O interstitial defect near the Al2O3–GaN(0001) interface, 5.4 Å into the GaN from interface 2, the N face, (000-1), of GaN against Al2O3, bonded to 4 Ga at charge +2, bonded to 2 Ga + 1 N at charge 0 / HSE06 (remark: one site in one model; includes a wider rearrangement of the stack; the defect moves or rebonds away from this site; this method missed its lab check) / defect transition level (+2/+1) above EV of GaN 1.39 eV / trap depth below the GaN conduction band edge, +2/+1 transition 1.82 eV / (+2/+1) charge transition level above the a-Al2O3 VBM 2.88 eV / separation between the amorphous Al2O3 conduction-band edge and the +2/+1 trap level, EC − Et 2.56 eV / defect transition level (+1/0) above EV of GaN 1.66 eV / trap depth below the GaN conduction band edge, +1/0 transition 1.55 eV
N on O's site near the interface of SiO2 on the polar faces of GaN, 1.3 Å into the amorphous SiO2 from interface 1, the Ga face, (0001), of GaN against SiO2, at a site bonded to 1 Ga + 1 Si / TASK (remark: one site in one model; one charge is only metastable; includes a wider rearrangement of the stack; the same calculation in HSE06 missed its lab check) / defect transition level (+2/+1) above EV of GaN -0.24 eV
a Ga dangling bond (backed by three N) with Ge in place of the Ga near the interface of HfO2 on GaN(0001), 0.7 Å into the GaN from interface 1, the Ga face, (0001), of GaN against HfO2 / HSE06 (remark: one site in one model; this method missed its lab check) / defect transition level (+2/+1) above EV of GaN 1.27 eV / defect transition level (+1/0) above EV of GaN 1.68 eV
N_O substitutional defect near the Al2SiO5/GaN(0001) interface, 0.8 Å into amorphous Al2SiO5 from interface 1, Ga face (0001) of GaN against Al2SiO5, site bonded to 2 Al + 1 Ga / HISS (remark: one site in one model; the glass itself may hold the carrier; not converged with the cell's size; the same calculation in HSE06 missed its lab check) / defect transition level (+3/+2) above EV of GaN 0.08 eV
N vacancy with added OH near the interface of Si3N4 on the polar faces of GaN, Ga-face (0001) GaN/a-Si3N4 interface 1, 1.2 Å into the Si3N4 / TASK (remark: one site in one model; a metastable level in HSE06; the passivant doesn't stay bonded at the defect; the same calculation in HSE06 missed its lab check) / defect transition level (+2/+1) above EV of GaN 2.31 eV / defect transition level (+1/0) above EV of GaN 1.54 eV
O on N's site with added H near the interface of pseudomorphic Al0.25Ga0.75N on GaN(0001), 3.4 Å into the Al0.25Ga0.75N from interface 1, the Ga face, (0001), of GaN against Al0.25Ga0.75N / HISS (remark: one site in one model; a metastable level in HSE06; its depth differs with its charge; the same calculation in HSE06 missed its lab check) / defect transition level (+2/+1) above EV of GaN 3.81 eV
Al vacancy near the interface of pseudomorphic Al0.5Ga0.5N on GaN(0001), 4.1 Å into Al0.5Ga0.5N from interface 1, Ga-face (0001) GaN against Al0.5Ga0.5N, site bonded to 4 N / HISS (remark: one site in one model; a metastable level in HSE06; a broken-symmetry spin state; the same calculation in HSE06 missed its lab check) / defect transition level (+1/0) above EV of GaN 1.45 eV